vacancy-ordered double perovskite Cs<sub>2</sub>PtBr<sub>6</sub>, (110)-oriented surface, thickness t = 7.8 Å / DFT (PBE) / surface energy σ: 0.08 J/m^2